Simulation summary

We ran r²SCAN on ordered AlAs0.125P0.125Sb0.75 [Amm2, orthorhombic] and found that its excess enthalpy over a mechanical mixture of Pmm2 Al4PSb3 and Pmm2 Al4AsSb3 is 0.230 meV atom⁻¹.

When the (100) surface of PtPdSi2 [Pmn21] (3.5 Å film) is calculated with LDA, the WF is 5.0 eV.